aqueous [Co(C2H7NO)(OH)(H2O)3]⁺, octahedral, quartet, ligand bound by 1 alcohol OH and 1 amine N, protonated at coordinated alcohol O; ligand, in any protonation state: ethanolamine; ωB97M-V/SMD//B3LYP-D4 with 12 explicit outer waters; total intrinsic atomic orbital charge on the outer waters: 0.07 e
SiH4 on Ru(0001) with 11.8 preadsorbed Si atoms per nm², surface cell area 1.02 nm²; optB88-vdW//rev-vdW-DF2 (remark: the same calculation in rev-vdW-DF2 missed its lab check on clean surfaces; an adsorbed state may be short-lived; the layer has a lower arrangement that the search missed); adsorption energy (negative if bound): -0.28 eV
BN (F-43m), Cr on B's site, in its lowest form at each charge; HSE (remark: not checked against measurements); change in formation energy at a hydrostatic volume change of -1.5% (charge -1, Fermi level at the valence band top): 450 meV; change in formation energy at a hydrostatic volume change of +1.5% (charge -1, Fermi level at the valence band top): -441 meV; change in formation energy at -2% biaxial strain in the (001) plane in the most favourable orientation (charge -1, Fermi level at the valence band top): 754 meV; change in formation energy at +2% biaxial strain in the (001) plane in the most favourable orientation (charge -1, Fermi level at the valence band top): -1228 meV; change in formation energy at -1% strain under uniaxial stress along [110] in the most favourable orientation (charge -1, Fermi level at the valence band top): 153 meV; change in formation energy at +1% strain under uniaxial stress along [110] in the most favourable orientation (charge -1, Fermi level at the valence band top): -320 meV
first transition state in the aqueous cleavage of the Si-O bond of SiH(SiH3)2-OH (a cluster model of silicon) by F⁻, 3 further explicit waters, etchant at 1 mol/L, associative path; at this point: Si-F forms; ωB97M-V/SMD//B3LYP-D4; Si-O Wiberg bond order (bond to the leaving group): 0.69; intrinsic atomic orbital charge on the central Si: 0.74 e; intrinsic atomic orbital charge on the leaving O: -0.87 e; Si-F Wiberg bond order (forming bond): 0.19
Li and Hf co-doped wurtzite AlN (4.17% and 8.33% of cation sites, respectively), fully relaxed, single Al42Hf4Li2N48 SQS, single domain; r²SCAN+rVV10 (remark: not checked against measurements); elastic constant C11: 356 GPa; elastic constant C12: 136 GPa; elastic constant C13: 115 GPa; elastic constant C33: 312 GPa; elastic constant C44: 109 GPa
Al3Zr (I4/mmm), 0.2 at.% excess Zr, D023 structure; r²SCAN + transition-state theory with r²SCAN vibrations (remark: this method missed its lab check on diffusion in compounds; a lower path may exist); Arrhenius activation energy at 300 °C of the net-transport (not tracer) diffusivity of Al (along c): 2.33 eV; log10 of the net-transport (not tracer) diffusivity of Al in cm²/s at 100 °C (along c): -33.7; log10 of the net-transport (not tracer) diffusivity of Al in cm²/s at 300 °C (along c): -22.7; log10 of the net-transport (not tracer) diffusivity of Al in cm²/s at 400 °C (along c): -19.7; prefactor of the net-transport (not tracer) diffusivity of Al (along c): 0.006 cm²/s; activation volume of the net-transport (not tracer) diffusivity of Al (along c): 0.90 atomic volumes
CsCl-type InPd, (111) surface orientation, in-plane transport direction orthogonal to [10-1], no grain boundaries, purely diffuse surface scattering; r²SCAN + a Boltzmann size-effect model (remark: not checked against measurements; its bulk resistivity comes from a calculation that missed its lab check); square-wire resistivity at 295 K (5 nm wide): 26.9 μΩ cm; square-wire resistivity at 295 K (10 nm wide): 18.6 μΩ cm; square-wire resistivity at 295 K (20 nm wide): 14.3 μΩ cm
octafluorocyclobutane adsorbed on bare amorphous InGaZnO4, molecularly adsorbed at 0.86 per nm²; r²SCAN+rVV10 (remark: one small patch, and a learned potential made the glass); deformation energy of the surface: 0.01 eV; deformation energy of the adsorbate: 0.04 eV; interaction energy of the deformed adsorbate and surface: -0.95 eV; nonlocal dispersion term of the adsorption energy: -0.48 eV
gas-phase reaction GaHF2 → GaHF + F; r²SCAN-D4//PBE0-D3(BJ) (remark: not checked against measurements); bond dissociation enthalpy at 298 K: 523.8 kJ/mol
o-hafnium oxide (Pca21, orthorhombic), silicon atom occupying a hafnium lattice site, charge -1, spin 1/2, about C1 symmetry, nucleus: Hf with 7 O at 2.10 to 2.25 Å, 3.28 Å from the atom with the most spin; r²SCAN on HSE06 geometries (remark: the electron may be partly the host's own; the isotropic part lacks core polarization); isotropic ¹⁷⁷Hf hyperfine coupling a: 10.4 MHz; axial ¹⁷⁷Hf hyperfine coupling b (A∥ = a + 2b): 0.73 MHz
Si dangling bond back-bonded to three Si atoms near the Si2N2O/Si(001) interface, 1.0 Å into the Si from interface 2, total charge 0, reaction: Si• + HF → Si-F + H; r²SCAN+rVV10 + transition-state theory with a kT/h prefactor (remark: one path at one site in one model; a route with other bond changes is lower; the released atom ends up bonded, not free; not checked against measurements); log10 of the zero-point-corrected forward rate per second (at 125 °C): 1.9; log10 of the zero-point-corrected forward rate per second (at 400 °C): 6.6; log10 of the zero-point-corrected reverse rate per second (at 125 °C): -6.3; log10 of the zero-point-corrected reverse rate per second (at 400 °C): 1.8
alpha-quartz SiO2 (P3221), interstitial F next to interstitial H, charge -1, spin 1/2, about C1 symmetry, nucleus: O with 2 Si at 1.60 to 1.62 Å, 2.57 Å from the atom with the most spin, the lower in isotropic coupling's size of 2 such; DD-PBE0 on HSE06 geometries (remark: this charge is never the stable one); isotropic ¹⁷O hyperfine coupling a: -6.32 MHz; axial ¹⁷O hyperfine coupling b (A∥ = a + 2b): -2.38 MHz; quadrupole coupling eQVzz/h of ¹⁷O: -5.42 MHz; net spin on the atom (in its Voronoi cell): 0.012 electrons